DFT results

DFT-PBEsol run on MgTaRu2 (space group #225), Mg_{Ta}^×, vs. pure elements, 32 atoms/cell finished: formation energy = 2.1 eV
DFT-r2SCAN run on Pd3Ag2Sn (space group #10) finished: lattice constant a = 4.719 Å, lattice constant b = 5.997 Å, lattice constant c = 7.147 Å
vdW-DF-C09 run on TiNbCN (space group #187), V_{Nb}^× (next to 4 C and 1 N), vs. pure elements, 36 atoms/cell (remark: doubtful: it includes the strain energy of another functional's geometry) finished: formation energy = 4.7 eV
TM run on MgZrPdAg (110) (space group #216), slab thickness = 9.3 Å finished: work function = 3.9 eV
rev-vdW-DF2 run on Hf6Ga2N (space group #164) (remark: doubtful: it includes the strain energy of another functional's geometry) finished: formation energy = -0.6 eV/atom
r2SCAN-L run on Ba2MgAl7 (space group #115), V_{Ba}^×, vs. pure elements, 30 atoms/cell (remark: doubtful: it includes the strain energy of another functional's geometry) finished: formation energy = 3.3 eV
r2SCAN+SOC run on Rh3Pt5 (space group C2), neutral Pt vacancy (next to 6 Pt and 6 Rh), 32-atom cell finished: density of states within about 0.4 eV of the Fermi level = 1.413 states/eV per atom
TASK run on Y4ScS4 (110) (space group #87), slab thickness = 11.9 Å finished: density of states within about 0.2 eV of the Fermi level = 0.608 states/eV per atom
r2SCAN+rVV10 run on GdFeO3-type BiMnO3 (001), slab thickness = 5.4 Å finished: largest spin moment on one atom = 3.342 μB
HSE03 run on Mn2Pd6Ag (space group C2/m) (remark: not the ground state) finished: calculated band gap = 0.0 eV
DFT-r2SCAN run on WSi4C5 (space group R3m), Ga substituting for Si (site 4 of 4), 1 in 16 (remark: doubtful: the cells may differ in a second way, such as a distortion that only some of them made, so their differences needn't come from the stated change) finished: substitution energy = 1.6 eV
DFT-r2SCAN run on PuOF (space group #129) (remark: doubtful) finished: density of states within about 0.2 eV of the Fermi level = 0.677 states/eV per atom, spin polarisation near the Fermi level = 100 %
SevenNet-l3i5+D3(BJ) (machine-learned potential) run on Bi3SbSTe5 (space group #8), Bi_{Te}^× (site 2 of 5), vs. pure elements, 30 atoms/cell finished: formation energy = 0.8 eV
DFT-r2SCAN run on Pt2AgGa (space group #123), Al_{Ga}, on 1 of 8 sublattice sites finished: lattice constant a = 2.894 Å, lattice constant c = 7.340 Å, mean distance from the doped site to its 12 nearest neighbours = 2.689 Å, change in volume per atom = -0.164 %
DFT-HSE06 run on RhPtNiGa (space group #216) (remark: doubtful: it includes the strain energy of another functional's geometry) finished: formation energy = -0.6 eV/atom
HSE03 run on Ca2Ni2Zn (100) (space group #71), slab thickness = 8.2 Å finished: calculated band gap = 0.0 eV